First-principles data

Formula  Case  Functional  Remark  Result
Ru(C5H7O2)3 adsorbed on Si-modified Ru(0001) (15.7 Si adatoms per nm²)  1.59 nm² cell, acac: acetylacetonate  r²SCAN+rVV10//rev-vdW-DF2  the same calculation in rev-vdW-DF2 missed its lab check on clean surfaces; the search may have missed a lower arrangement of the layer  adsorption energy E_ads (negative = bound) -1.35 eV; ΔE_ads relative to the clean surface (positive = weaker adsorption) 2.45 eV
a-InGaZnO (In:Ga:Zn = 10:1:1)  O atom (bonded to 1 In and 3 Zn; 3.56 Å from the defect) at interstitial H (charge -1; as a hydroxyl; nearest metals Ga at 2.4 Å, In at 2.6 Å, In at 2.7 Å, In at 2.7 Å and In at 3.2 Å)  LAK on r²SCAN geometries  such values missed their lab check; a learned potential made the glass; metals trap two of the electrons, and in HSE06 such forms are almost never as stable as charge +1; includes a lasting rearrangement of the glass  NQCC C_Q for ¹⁷O 1.97 MHz